According to r2SCAN+rVV10, a (0001) slab of rhombohedral In1 S2 Sb1 in R3̄m (top layer Sb, then S) has a vacuum work function of 3.2 eV.

At the r2SCAN level, a (110) slab of tetragonal B2 Rh5 Sc3 in P4/mbm (top layer a half-occupied layer of Sc, then ScRh₂) shows a vacuum work function of 3.5 eV.

At the r2SCAN level, a (100) slab of cubic Co2 Ge1 Li1 in Fm3̄m (top layer LiGe, then 2 Co) shows a vacuum work function of 2.9 eV.

According to r2SCAN, a (210) slab of cubic As1 P1 Pt1 in P2₁3 (top layer P, then a half-occupied layer of Pt, As, As and As) has a vacuum work function of 5.1 eV.

At the r2SCAN level, a (011) slab of orthorhombic Al8 Ir2 V1 in Immm (top layer Al, then Al and IrAl) shows a vacuum work function of 3.8 eV.

At the r2SCAN level, the (10-10) surface of ScCo3Si2 in P6/mmm (ending in ScCo over Si) shows a vacuum work function of 4.2 eV.

At the r2SCAN level, the (100) surface of SrMo6Se4S4 in P1 (ending in half a plane of Sr over Se) shows a vacuum work function of 3.9 eV.

According to r2SCAN, a (112̄1) slab of hexagonal Mn1 Ni1 P1 in P6̄2m (top layer NiP, then Mn) has a vacuum work function of 4.6 eV.

According to r2SCAN, a (101̄1) slab of trigonal C3 Hf1 Nb2 in P3̄m1 (top layer C, then Nb, C and Nb) has a vacuum work function of 4.8 eV.

According to r2SCAN, a (110) slab of orthorhombic Pd1 Sn3 in Cmce (top layer 2 Sn, then Pd) has a vacuum work function of 4.3 eV.

According to r2SCAN, a (110) slab of orthorhombic In1 Ni2 Tb2 in Cmmm (top layer Tb, then Ni) has a vacuum work function of 3.1 eV.

According to r2SCAN, a (0001) slab of rhombohedral O15 Sc16 in R3̄m (top layer a half-occupied layer of Sc, then 4 O) has a vacuum work function of 3.9 eV.